Calculations on a neutral Va_Si center (site 7 of 8) in ordered Ge0.2Si0.8 [Cm] (Si-rich case, periodic cell with 30 atoms) with MS2 (remark: doubtful: it includes the strain energy of another functional's geometry) yield a defect formation energy of 4.59 eV.
With PBE+SOC, we obtain for a (110)-oriented surface of rock-salt PbSe (thickness t = 8.6 Å) a calculated band gap of 0.69 eV. In the lab, bulk PbSe (halite, Fm-3m) shows a band gap of 0.26 eV (298 K).
Calculations on a (100)-oriented surface of rutile SnO2 [P42/mnm] (thickness t = 9.7 Å) with RPBE+D3 yield a calculated smallest direct gap of 1.449 eV. In the lab, bulk SnO2 (tetragonal, P42/mnm) shows a band gap of 3.6 eV.
Calculations on rock-salt YSe with r2SCAN meta-GGA yield a calculated band gap of 0.00 eV. When it is measured, the band gap is 0 eV (a metal, no gap).
Calculations on ordered Hf0.5Zr0.5Cl4 [P2] with optB88-vdW yield an energy of formation of -2.13 eV/atom.
Calculations on a (100)-oriented surface of GaAl2N2As [I-4m2] (thickness t = 5.1 Å) with r2SCAN meta-GGA (remark: doubtful: it includes the strain energy of another functional's geometry) yield a surface energy of 1.19 J/m2.
Calculations on VWGe2Si2 [Amm2] with r2SCAN meta-GGA yield a lattice constant a of 4.571 Å, a lattice constant b of 4.575 Å and a lattice constant c of 7.977 Å.
Calculations on Pt6Ta2Si [P-6] with DFT (PBE) yield a density of states within about 0.4 eV of the Fermi level of 0.560 states/eV per atom.
With DFT-LDA, we obtain for a (110)-oriented surface of CoAgCu [I4mm] (thickness t = 7.4 Å) a mean distance to the nearest neighbour of 2.409 Å, a distance between the film's outermost nuclei of 5.894 Å and a shortest distance between two atoms of 2.306 Å.
Calculations on a neutral Se_S center (site 2 of 5) in Mg3Cd3S5Se [P3m1] (supercell size: 36 atoms) with LAK yield a calculated widest gap near the Fermi level of 2.305 eV and a calculated gap between filled and empty levels of 2.305 eV.
With rev-vdW-DF2, we obtain for GeBiSb3Te7 [P3m1] a lattice constant a of 4.322 Å and a lattice constant c of 23.72 Å.
With revPBE, we obtain for the (10-10) surface of MoIr [R-3m] (5.5 Å film) (remark: doubtful: it includes the strain energy of another functional's geometry) a surface energy of 2.75 J/m2.